DFT results

Compound & Symmetry & Case & Functional & Remark & Energy relative to the R32 phase [meV atom⁻¹] \\
\hline
VAlO3 & Pnma & - & PBE+U & doubtful: it includes the strain energy of another functional's geometry & -91.18 \\
ZnSnO$_{3}$ & R32 & initial space group R3 & SevenNet-l3i5 (machine-learned potential) & - & 0.000 \\